At the PBEsol level, BaMgBiF (space group P4/nmm) shows a m$_e$* of 0.33 m₀.